Computed values

We ran rev-vdW-DF2 on a neutral Pt interstitial in WPtS3Te in P3m1 (24-atom cell) and found that its maximum host-atom displacement is 0.970 angstrom.
We ran DFT-PBEsol on ordered Si0.125Ge0.875 in P-43m and found that its calculated band gap is 0.17 eV.
When a sheet of GeGaSbTe4 in R3m (2 layers) is calculated with rVV10 (remark: doubtful), the mean density of states in a window of roughly ±0.2 eV centred on E_F is 0.690 states/eV per atom.
When a L12 CuNi3(111) slab (10.1 Å film) is calculated with DFT-PBEsol, the average nearest-neighbor distance ⟨d_NN⟩ is 2.437 angstrom, the distance between the top and bottom atomic planes of the slab is 8.147 angstrom and the min. internuclear distance is 2.424 angstrom.
When a TiSnO4(100) slab in Pmn2_1 (4.6 Å film) is calculated with PBEsol+U, the E_vac − E_VBM is 5.86 eV.
When Zn on the Ga site (next to 1 Ga and 3 S) in ordered In0.5Ga0.5S0.5Se0.5 in P3m1 (1 in 8) is calculated with PBE+D3(BJ) (remark: doubtful), the total spin magnetic moment of the cell is 0.210 μB and the largest local spin magnetic moment μ_spin is 0.018 μB.
When a Ge-IV(110) slab (9.8 Å film, hydrogen-capped) is calculated with DFT-r2SCAN, the CBM depth below vacuum is 4.34 eV.
We ran PET-OMat-S+D3(BJ) (machine-learned potential) on a 2D sheet of Mo3S5Se in Cm (2 layers) and found that its cleaving energy is 0.52 J/m².